Calculated properties

Formula	Symmetry	Case	Method	Result
diamond cubic elemental silicon	-	C–C defect pair (C<sub>i</sub>–C<sub>i</sub>), charge -1, C2h symmetry, local vibrational mode: the 2nd highest of 5, shared by the defect's C and C	DFT-r2SCAN	modal KE fraction on the defect C with the larger d<sub>min</sub>(C–Si) 0.63; proportion of the vibrational mode's kinetic energy carried by the defect C with the smaller separation from its closest Si 0.20; fractional contribution to the mode kinetic energy from a Si neighbour 1.78 Å away from the C of the defect 0.08; fractional contribution to the mode kinetic energy from a Si neighbour 1.81 Å away from the C of the defect 0.03; fractional contribution to the mode kinetic energy from a Si neighbour 1.76 Å away from the C of the defect 0.03; fractional contribution to the mode kinetic energy from a Si neighbour 1.79 Å away from the C of the defect 0.03
baddeleyite-type hafnium dioxide	-	O-site C, charge +4, at a 3-fold site of O, C1 symmetry, local vibrational mode: the 2nd highest of 3, mainly a stretch of O-C	DFT-r2SCAN	mode kinetic energy fraction on the defect C 0.67; modal KE fraction (O neighbour, 1.33 Å from defect C) 0.27; modal KE fraction (O neighbour, 1.30 Å from defect C) 0.04
4H-SiC	P63mc	interstitial N, 4H polytype, charge +1, C1 but nearly Cs symmetry, local vibrational mode: the 3rd highest of 3, in a phonon gap	DFT-r2SCAN	mode kinetic energy fraction on the defect N 0.17; fractional contribution to the mode kinetic energy from a C neighbour 1.32 Å away from the N of the defect 0.15; fractional contribution to the mode kinetic energy from a Si neighbour 1.74 Å away from the N of the defect 0.11; fraction of the mode's kinetic energy on a nearby Si atom (larger contribution of 2 such atoms) 0.09; normalised kinetic energy distribution (KED) weight of the Si atom contributing less to the mode out of 2 nearby 0.09; fractional contribution to the mode kinetic energy from a Si neighbour 1.76 Å away from the N of the defect 0.08
beta-Si3N4	P63/m	N on Si's site, charge +2, Cs symmetry, local vibrational mode: the 4th highest of 4, mostly of atoms other than the defect's N, in a phonon gap	DFT-r2SCAN	fraction of the mode's kinetic energy on one N atom 1.37 Å from the defect N atom 0.21; fraction of the mode's kinetic energy on one N atom 1.36 Å from the defect N atom 0.20; fraction of the mode's kinetic energy on one N atom 1.35 Å from the defect N atom 0.08; fraction of the mode's kinetic energy on a nearby N atom (larger contribution of 2 such atoms) 0.08; normalised kinetic energy distribution (KED) weight of the N atom contributing less to the mode out of 2 nearby 0.05; mode kinetic energy fraction on the defect N 0.02